monoclinic CuAs2O6 [C2/m] / r²SCAN / crystallographic density D_x: 5.75 g/cm³ / decomposition energy ΔE_d (compound minus competing phases): -11 meV atom⁻¹ / E_coh: 4.12 eV atom⁻¹